cesium rubidium iron oxide CsRb4Fe3O6 (I-42d) by PBE+U -> maximum local spin moment 4.120 μB
platinum cobalt nickel silicide PtCo2NiSi4 (Pm) by PET-OMat-S (machine-learned potential) -> G_VRH 76.44 GPa, Hill Young's modulus E_H 200.7 GPa
NbAl (Cmmm) by AM05 -> density of electronic states g(E) within roughly 0.2 eV on either side of the Fermi level 0.460 states/eV per atom, Fermi-surface average of v_F 5.432 10⁵ m/s
WC-type tantalum nitride, under 12 GPa by GGA-PBEsol -> length of lattice vector a 2.894 Å, c 2.848 Å, density ρ 15.67 g/cc, mean nearest-neighbour distance 2.195 Å, shortest center-to-vertex distance in the Ta coordination polyhedron 2.195 Å, d_max from Ta to its first coordination shell 2.195 Å; vs lab value: TaN (δ, WC type, P-6m2) at ambient pressure: a = 2.925, c = 2.876 Å (N-deficient, TaN0.80-TaN0.90); TaN (ε, hexagonal B35) at ambient pressure: density 14.3 g/cm³